{"formula": "BaPbAl4Se4Te4", "sg": "C222", "case": "on the lattice of BaCaAl4Se4Te4", "xc": "HSE12", "onset of strong absorption (10 per μm) [eV]": 3.430, "reflectance at 589 nm [%]": 21.60, "refractive index at 589 nm": 2.737, "extinction coefficient at 589 nm": 0.000, "refractive index at 193 nm": 2.198, "extinction coefficient at 193 nm": 2.066}
{"formula": "scrutinyite-type tin(IV) oxide", "case": "+2.4% uniaxial strain along [001], other dimensions held", "measured": "unstrained SnO2 (P42/mnm): refractive index 1.997 (at 589 nm)", "xc": "HSE06", "onset of strong absorption (10 per μm) [eV]": 4.889, "reflectance at 589 nm [%]": 10.16, "refractive index at 589 nm": 1.935, "extinction coefficient at 589 nm": 0.000, "refractive index at 193 nm": 2.164, "extinction coefficient at 193 nm": 0.356}